DFT results

an As vacancy with added 2 H near the interface of Al2O3 on As-terminated In0.5Ga0.5As(001), 1.1 Å into the In0.5Ga0.5As from interface 1, the upper As-terminated (001) face of In0.5Ga0.5As against Al2O3 by r2SCAN (remark: one site in one model; one charge is only metastable; the passivant doesn't stay bonded at the defect; its depth differs with its charge; the same calculation in HSE06 missed its lab check) → (+5/+4) charge transition level above the VBM of In0.5Ga0.5As -0.05 eV, (+5/+3) charge transition level above the VBM of In0.5Ga0.5As -0.62 eV, (+4/+3) charge transition level above the VBM of In0.5Ga0.5As -1.19 eV, (+3/+1) charge transition level above the VBM of In0.5Ga0.5As -0.68 eV, (+2/+1) charge transition level above the VBM of In0.5Ga0.5As -1.52 eV